1. NbRhPtCu in I-4m2: DFT (PBEsol) volume 14.2 Å³ per atom
2. Ta2W3Mo4 in P-3m1, (11-20) surface, 8.9 Å film: DFT (r2SCAN) mean distance to the nearest neighbour 2.667 Å, distance between the film's outermost nuclei 6.720 Å, shortest distance between two atoms 2.623 Å
3. epsilon-dititanium nitride: WC density of states within about 0.4 eV of the Fermi level 0.519 states/eV per atom
4. Fr$_4$AuBr$_3$ (francium gold bromide) in Cmmm, neutral Au vacancy (VAu), 32-atom simulation cell: DD-r²SCANH calculated widest gap near the Fermi level 3.170 eV, calculated gap between filled and empty levels 1.715 eV, net spin moment of the cell 1 μB, largest spin moment on one atom 0.022 μB
5. A7 elemental antimony: DFT (r2SCAN) (remark: doubtful: the k-mesh, or the interpolation on it, may be too coarse) density of states within about 0.4 eV of the Fermi level 0.129 states/eV per atom
6. Ag-In-Sn compound Ag$_2$In$_2$Sn in P4/mbm, (100)-oriented surface, 16.4 Å thick film: optB86b-vdW (remark: doubtful) density of states within about 0.2 eV of the Fermi level 0.371 states/eV per atom
7. ErCoSi$_2$ (erbium cobalt silicide) in Cmcm: DFT (r2SCAN) density of states within about 0.2 eV of the Fermi level 0.519 states/eV per atom, spin polarisation near the Fermi level -16.55 %, largest spin moment on one atom 2.958 μB
8. In-Ga-Bi compound In$_6$Ga$_2$Bi in C2/m, (110)-oriented surface, 8.5 Å thick film: DFT (PBEsol) calculated band gap 0.00 eV